Simulation summary

When Pb incorporated on the Si sublattice in GeSi3 [P-4m2] (ordered alloy, 2g site coordinated by 2 Si and 2 Ge, mean distance 2.38 Å) is calculated with DD-RSH-CAM, the nearest-neighbour Pb–Si distance, charge state 0 is 2.58 angstrom and the off-centre displacement of the Pb atom at charge 0 is 0.02 angstrom.

When Pb incorporated on the C sublattice in 4H-silicon carbide [P6_3mc] (substitutional site 2b, coordination number 4 with Si ligands, mean bond length at the site 1.88 Å) is calculated with DD-RSH-CAM, the nearest-neighbour Pb–Si distance, charge state +3 is 2.34 angstrom, the off-centre displacement of the Pb atom at charge +3 is 0.10 angstrom, the nearest-neighbour Pb–Si distance, charge state +2 is 2.35 angstrom, the off-centre displacement of the Pb atom at charge +2 is 0.09 angstrom, the nearest-neighbour Pb–Si distance, charge state +1 is 2.32 angstrom and the off-centre displacement of the Pb atom at charge +1 is 0.05 angstrom.